DFT results

crystal & symmetry & case & theory & defect formation energy at mid-gap under the most favorable growth conditions [eV] & ΔE$_{f}$ of the interstitial (E$_{F}$ at mid-gap, μ of the pure element) [eV] \\
\hline
InAl2P3 & Cc & interstitial O & the study of a defect (r²SCAN, against HSE06's band edges) & 2.32 & -2.20 \\